Calculated properties

3C-Ag, +1.5% biaxial strain in the (001) plane, other dimensions held by r²SCAN => product of resistivity and electron mean free path in the ab plane 8.630 10⁻¹⁶ Ω m², ρλ along the c-axis 8.631 10⁻¹⁶ Ω m², strain energy 4.842 meV atom⁻¹, average in-plane stress (σ<sub>xx</sub> + σ<sub>yy</sub>)/2 (tensile > 0) 2.953 GPa
B2 RuAl (Pm-3m), -1% biaxial strain in the (001) plane by PBEsol => product of resistivity and electron mean free path in the ab plane 5.448 10⁻¹⁶ Ω m², ρλ along the c-axis 5.629 10⁻¹⁶ Ω m², strain energy 2.949 meV atom⁻¹, average in-plane stress (σ<sub>xx</sub> + σ<sub>yy</sub>)/2 (tensile > 0) -3.620 GPa
TiNbC (R3m) by r²SCAN => product of resistivity and electron mean free path in the ab plane 11.65 10⁻¹⁶ Ω m², ρλ along the c-axis 8.275 10⁻¹⁶ Ω m²
NbTa<sub>2</sub> (P-3m1), on the lattice of NbMo2 by r²SCAN => product of resistivity and electron mean free path in the ab plane 5.176 10⁻¹⁶ Ω m², ρλ along the c-axis 5.306 10⁻¹⁶ Ω m²
tetragonal ZrH<sub>2</sub> by WC => product of resistivity and electron mean free path in the ab plane 20.27 10⁻¹⁶ Ω m², ρλ along the c-axis 17.77 10⁻¹⁶ Ω m²
HfTaN<sub>2</sub> (P-3m1) by PBEsol => product of resistivity and electron mean free path in the ab plane 7.943 10⁻¹⁶ Ω m², ρλ along the c-axis 18.91 10⁻¹⁶ Ω m²
NiAs-type ScTe by PBEsol => product of resistivity and electron mean free path in the ab plane 21.93 10⁻¹⁶ Ω m², ρλ along the c-axis 12.36 10⁻¹⁶ Ω m²
rock-salt YS (Fm-3m), +1.6% biaxial strain in the (001) plane, other dimensions held by r²SCAN => product of resistivity and electron mean free path in the ab plane 10.45 10⁻¹⁶ Ω m², ρλ along the c-axis 9.742 10⁻¹⁶ Ω m², strain energy 8.729 meV atom⁻¹, average in-plane stress (σ<sub>xx</sub> + σ<sub>yy</sub>)/2 (tensile > 0) 3.903 GPa
AlB2-type MgB<sub>2</sub> (P6/mmm), at 20 GPa by PBEsol => product of resistivity and electron mean free path in the ab plane 7.856 10⁻¹⁶ Ω m², ρλ along the c-axis 8.853 10⁻¹⁶ Ω m²
NbIn (I4<sub>1</sub>/amd), on the lattice of NbAl by PBEsol => product of resistivity and electron mean free path in the ab plane 24.10 10⁻¹⁶ Ω m², ρλ along the c-axis 13.82 10⁻¹⁶ Ω m²
AlNbC (R3m) by r²SCAN => product of resistivity and electron mean free path in the ab plane 18.45 10⁻¹⁶ Ω m², ρλ along the c-axis 28.24 10⁻¹⁶ Ω m²
hcp Re (P6<sub>3</sub>/mmc) by PBEsol => product of resistivity and electron mean free path in the ab plane 6.877 10⁻¹⁶ Ω m², ρλ along the c-axis 4.475 10⁻¹⁶ Ω m²
RuCu2 (I4/mmm) by r²SCAN => product of resistivity and electron mean free path in the ab plane 4.890 10⁻¹⁶ Ω m², ρλ along the c-axis 18.06 10⁻¹⁶ Ω m²
L10 TiGa (P4/mmm) by LDA => product of resistivity and electron mean free path in the ab plane 8.252 10⁻¹⁶ Ω m², ρλ along the c-axis 12.30 10⁻¹⁶ Ω m²
Mo<sub>2</sub>NP (P-6m2) by PBEsol => product of resistivity and electron mean free path in the ab plane 10.09 10⁻¹⁶ Ω m², ρλ along the c-axis 6.155 10⁻¹⁶ Ω m²
fluorite-type AuIn<sub>2</sub>, -0.8% biaxial strain in the (001) plane by PBEsol => product of resistivity and electron mean free path in the ab plane 11.37 10⁻¹⁶ Ω m², ρλ along the c-axis 10.76 10⁻¹⁶ Ω m², strain energy 0.184 meV atom⁻¹, average in-plane stress (σ<sub>xx</sub> + σ<sub>yy</sub>)/2 (tensile > 0) -0.419 GPa
AlB2-type YB<sub>2</sub>, at 6 GPa by PBEsol => product of resistivity and electron mean free path in the ab plane 9.852 10⁻¹⁶ Ω m², ρλ along the c-axis 14.03 10⁻¹⁶ Ω m²
D022 TiAl<sub>3</sub> by PBEsol => product of resistivity and electron mean free path in the ab plane 14.11 10⁻¹⁶ Ω m², ρλ along the c-axis 15.28 10⁻¹⁶ Ω m²
fcc Cu, -2.25% biaxial strain in the (001) plane by r²SCAN => product of resistivity and electron mean free path in the ab plane 6.550 10⁻¹⁶ Ω m², ρλ along the c-axis 6.372 10⁻¹⁶ Ω m², average in-plane stress (σ<sub>xx</sub> + σ<sub>yy</sub>)/2 (tensile > 0) -4.476 GPa
IrPtNiAl<sub>3</sub> (P4mm) by PBEsol => product of resistivity and electron mean free path in the ab plane 11.82 10⁻¹⁶ Ω m², ρλ along the c-axis 15.19 10⁻¹⁶ Ω m², Poisson's ratio from the Hill-averaged bulk and shear moduli 0.337, polycrystalline longitudinal sound velocity 5.252 km s⁻¹, isotropic aggregate V<sub>S</sub> 2.603 km s⁻¹, elastic-constant Debye temperature T<sub>D</sub> 368.5 K
hexagonal close-packed Ti, -1.2% biaxial strain in the (0001) plane by r²SCAN => product of resistivity and electron mean free path in the ab plane 13.69 10⁻¹⁶ Ω m², ρλ along the c-axis 10.22 10⁻¹⁶ Ω m², strain energy 3.284 meV atom⁻¹, average in-plane stress (σ<sub>xx</sub> + σ<sub>yy</sub>)/2 (tensile > 0) -2.674 GPa
NiRu (R-3m) by PBEsol => product of resistivity and electron mean free path in the ab plane 4.476 10⁻¹⁶ Ω m², ρλ along the c-axis 4.888 10⁻¹⁶ Ω m²
Mo (Im-3m), +1% uniaxial strain along [111] by r²SCAN => product of resistivity and electron mean free path in the ab plane 6.276 10⁻¹⁶ Ω m², ρλ along the c-axis 6.234 10⁻¹⁶ Ω m², strain energy 1.471 meV atom⁻¹, σ (uniaxial, tension positive) 2.799 GPa
Y<sub>2</sub>B (R-3m) by PBEsol => product of resistivity and electron mean free path in the ab plane 8.752 10⁻¹⁶ Ω m², ρλ along the c-axis 16.25 10⁻¹⁶ Ω m²
TiMoC (R3m), on the lattice of TiTaC by r²SCAN => product of resistivity and electron mean free path in the ab plane 17.04 10⁻¹⁶ Ω m², ρλ along the c-axis 13.11 10⁻¹⁶ Ω m²
L12 Pt<sub>3</sub>In, -1.5% biaxial strain in the (001) plane, other dimensions held by PBEsol => product of resistivity and electron mean free path in the ab plane 9.053 10⁻¹⁶ Ω m², ρλ along the c-axis 9.701 10⁻¹⁶ Ω m², strain energy 11.64 meV atom⁻¹, average in-plane stress (σ<sub>xx</sub> + σ<sub>yy</sub>)/2 (tensile > 0) -8.196 GPa
gamma TiAl by LDA => product of resistivity and electron mean free path in the ab plane 7.761 10⁻¹⁶ Ω m², ρλ along the c-axis 10.05 10⁻¹⁶ Ω m²
NbAl<sub>2</sub> (P6/mmm) by PBEsol => product of resistivity and electron mean free path in the ab plane 12.15 10⁻¹⁶ Ω m², ρλ along the c-axis 10.06 10⁻¹⁶ Ω m²
TiAl3-type InPd3 (I4/mmm) by PBEsol => product of resistivity and electron mean free path in the ab plane 12.72 10⁻¹⁶ Ω m², ρλ along the c-axis 9.059 10⁻¹⁶ Ω m²
Au (Fm-3m), -1% biaxial strain in the (001) plane by LDA => product of resistivity and electron mean free path in the ab plane 8.423 10⁻¹⁶ Ω m², ρλ along the c-axis 8.240 10⁻¹⁶ Ω m²
Al (Fm-3m), +0.8% biaxial strain in the (111) plane by r²SCAN => product of resistivity and electron mean free path in the ab plane 5.300 10⁻¹⁶ Ω m², ρλ along the c-axis 5.424 10⁻¹⁶ Ω m², strain energy 1.111 meV atom⁻¹, average in-plane stress (σ<sub>xx</sub> + σ<sub>yy</sub>)/2 (tensile > 0) 1.375 GPa
L12 YPt3 (Pm-3m), +2% biaxial strain in the (001) plane, other dimensions held by PBEsol => product of resistivity and electron mean free path in the ab plane 10.79 10⁻¹⁶ Ω m², ρλ along the c-axis 10.75 10⁻¹⁶ Ω m², strain energy 17.22 meV atom⁻¹, average in-plane stress (σ<sub>xx</sub> + σ<sub>yy</sub>)/2 (tensile > 0) 7.711 GPa